Calculated properties

r2SCAN gives an O atom (bonded to 2 In and 1 Ga; 2.95 Å from the defect) at an O vacancy (charge +2; the missing O was bonded to 3 In and 1 Ga; nearest metals Ga at 2.1 Å, In at 2.5 Å, In at 2.5 Å, In at 2.7 Å and In at 3.3 Å) in amorphous InGaZnO_x (In/Ga/Zn molar ratio 3/1/1) (remark: such values missed their lab check; a learned potential made the glass) a quadrupole coupling C_Q of ¹⁷O of 6.74 MHz and a field-gradient asymmetry η of 0.68.
rev-vdW-DF2 predicts that Al(N(CH3)2) adsorbed on Al/Rh-terminated RhAl(110) (remark: this method missed its lab check) has a formation energy (against Al(s), CH4(g), NH3(g) and H2(g)) of -0.05 eV.
r2SCAN with semicore states predicts that an O atom (bonded to 1 In, 1 Ga and 1 Zn at 1.82 to 2.10 Å) in amorphous InGaZnO4 (cooled at 3 K/ps) (defect-free, quenched sample 5) (remark: such values missed their lab check; a learned potential made the glass) has a quadrupole coupling C_Q of ¹⁷O of 3.57 MHz.
r2SCAN+rVV10//rev-vdW-DF2 gives CH3C(C)CO* → CH3CC* + CO* on Ru(0001) (remark: the same calculation in rev-vdW-DF2 missed its lab check) an activation barrier from the adsorbed reactant of 0.82 eV.
RPBE//rev-vdW-DF2 predicts that an adlayer of EtCp on Rh(111) (1.01 nm² cell) (remark: not checked against measurements) has a mean formation energy per adsorbate (1.0 per nm², against CH4(g) and H2(g)) of 7.28 eV, a mean formation energy per adsorbate (2.0 per nm², against CH4(g) and H2(g)) of 7.38 eV and a mean formation energy per adsorbate (3.0 per nm², against CH4(g) and H2(g)) of 7.93 eV.
transition-state theory on r2SCAN+rVV10 gives one Ar atom in low-k organosilicate glass (SiCOH) with a 1:1 CH3:Si ratio (Si22C22O33H66 supercell) (at the bottleneck in one periodic cell, closest contact 2.67 Å between Ar of the gas and H of the glass, opening centred 1.81 Å from the nearest atom of the undisturbed structure) (remark: not checked against measurements; the glass is a bond-switching model; the top is approximate, as no saddle converged; uncertain by an order of magnitude or more; a real film may be far more permeable) a log10 of the permeability in mol/(m s Pa) (that cell's, dilute gas, 25 °C) of -17.6, a log10 of the permeability in mol/(m s Pa) (that cell's, dilute gas, 200 °C) of -16.2 and a log10 of the permeability in mol/(m s Pa) (that cell's, dilute gas, 400 °C) of -15.4.
optB88-vdW//rev-vdW-DF2 gives Al(C2H5)2(EtCp) adsorbed on Al/Co-terminated CoAl(110) (remark: the same calculation in rev-vdW-DF2 missed its lab check) an adsorption energy (negative if bound) of -2.82 eV and a formation energy (against Al(s), CH4(g) and H2(g)) of 6.67 eV.
ωB97M-V//ωB97X-D3(BJ) predicts that B(SH)2 → B(SH) + SH (gas phase) (remark: not checked against measurements) has a bond dissociation energy at 0 K of 3.35 eV.
r2SCAN+rVV10 predicts that an isolated Hf adatom on Ta(110) has a distance to the nearest Ta atom (at the easiest hop's saddle) of 2.64 Å, a height above the clean surface's outermost atom (at the easiest hop's saddle) of 2.07 Å, a Bader charge (at the easiest hop's saddle) of 0.36 e and a magnitude of its Hirshfeld spin moment (at the easiest hop's saddle) of 0.43 μB.
harmonic transition-state theory on RPBE//rev-vdW-DF2 predicts that the surface reaction SiBr2I(a) → SiBrI(a) + Br(a) on the Si termination of hexagonal MoSi2(10-11) (remark: the surface itself rearranges) has a log10 of the forward rate constant in s⁻¹ (200 °C) of 9.6, a log10 of the forward rate constant in s⁻¹ (300 °C) of 10.2, a log10 of the forward rate constant in s⁻¹ (400 °C) of 10.5 and a log10 of the backward rate constant in s⁻¹ (300 °C, per site at unit coverages) of 4.0.
ωB97M-V/C-PCM//B3LYP-D4 with no outer waters predicts that the ligand substitution [Ni(H2O)6]²⁺ + C4H4O5²⁻ ⇄ [Ni(C4H4O5)(H2O)5]⁰ + H2O in aqueous medium (ligand, in any protonation state: L-malate) (remark: the same calculation in ωB97M-V/SMD missed its lab check) has a log10 of the binding constant at 25 °C of 19.6.
r2SCAN + a Boltzmann size-effect model predicts that OsSi (Pm-3m) ((110) top surface, current along [001], single crystal with fully diffuse surfaces) (remark: not checked against measurements; its bulk resistivity comes from a calculation that missed its lab check) has a square-wire resistivity at 295 K (5 nm wide) of 24.5 μΩ cm, a square-wire resistivity at 295 K (10 nm wide) of 14.6 μΩ cm and a square-wire resistivity at 295 K (20 nm wide) of 9.57 μΩ cm.